{"formula": "monoclinic Ti4N4SO", "sg": "Cm", "xc": "PBEsol", "remark": "doubtful: it includes the strain energy of another functional's geometry", "Ti2N2O–Ti2N2S mixing energy (Cmc21 endmembers as reference) [meV atom⁻¹]": 2.703}